compound  space group  system  functional  remark  result
AgPd2Zn  Fm-3m, No. 225  Pt_Pd, 1/16 substitution  optB88-vdW  -  density of electronic states g(E) within roughly 0.4 eV on either side of the Fermi level 0.237 states/eV per atom
Cs2BaThS4  P2/m  As substituting for S (next to 1 Th), 25% As  GGA-PBEsol  doubtful: the moment doesn't fit the electron count, so bands are partly filled on this k-mesh  calculated largest energy gap near the Fermi level 0.734 eV; calculated gap between the highest occupied and lowest unoccupied levels 0.000 eV
NpOS(100) surface  P4/nmm, No. 129  7.5 Å thick film  r²SCAN  -  VBM depth below vacuum 4.66 eV
Sr2MnTe2F2  P-4m2  neutral Sr vacancy, 28-atom cell  mBEEF  -  calculated largest energy gap near the Fermi level 1.677 eV; calculated gap between the highest occupied and lowest unoccupied levels 0.000 eV
La2Rh3Ge  P63/mmc  -  r²SCAN  -  E_f -0.81 eV atom⁻¹
BaBiCu  P-6m2, No. 187  Cd_Cu, 1/8 substitution  GGA-PBEsol  -  density of electronic states g(E) within roughly 0.4 eV on either side of the Fermi level 0.405 states/eV per atom
AsMg2PPt5  P4mm, No. 99  -  r²SCAN  doubtful: the cell and its end members may not have kept one structure  ΔH_mix relative to Mg2Pt5P2 (P4/mmm) and Mg2Pt5As2 (P4/mmm) 3.66 meV/atom
H6Rb3Rh(110) surface  Fm-3m, No. 225  6.1 Å thick film  HISS  -  calculated E_g^dir 3.523 eV
Ba2MnO6Zr  Fm-3m, No. 225  -  GGA-PBEsol  not the ground state; doubtful  effective mass of electrons 0.82 m0
CoIr2Zn(11-20) surface  R3m, No. 160  8.1 Å thick film  r²SCAN  -  density of electronic states g(E) within roughly 0.2 eV on either side of the Fermi level 0.727 states/eV per atom; spin polarisation near the Fermi level -25.66 %; max. atomic spin moment m_s 2.174 μ_B
IrSiSr(100) surface  P4/nmm, No. 129  12.2 Å thick film  r2SCAN+SOC  -  γ_surf 1.18 J/m²
PdTa2  Fmmm, No. 69  -  rev-vdW-DF2  -  density of electronic states g(E) within roughly 0.4 eV on either side of the Fermi level 0.776 states/eV per atom